DFT results

compound & symmetry & method & remark & enthalpy of formation [eV atom⁻¹] \\
\hline
Cd1 P1 Sb3 Si2 Zn1 & P1 & SevenNet-l3i5 (machine-learned potential) & - & -0.02 \\
ordered In0.8Al0.2P & Imm2 & DFT-HSE06 & doubtful: it includes the strain energy of another functional's geometry & -0.41 \\
Nb2 S3 V1 & R32 & DFT-HSE06 & doubtful: it includes the strain energy of another functional's geometry & -0.99 \\
Co2 Pb1 Sc1 & Fm-3m & DFT-HSE06 & doubtful & -0.29 \\
Mn1 Rb2 S4 Sn1 & I-42m & DFT (LDA) & doubtful: it includes the strain energy of another functional's geometry & -0.89 \\
Ag1 Cu1 In2 S4 & I-4 & r²SCAN+rVV10+SOC & - & -0.64 \\
Cd3 S2 Sb3 Sc3 Se1 & Cm & DFT-r2SCAN & - & -0.77 \\
Be3 S7 Se1 Zn5 & P3m1 & DFT-r2SCAN & - & -1.01 \\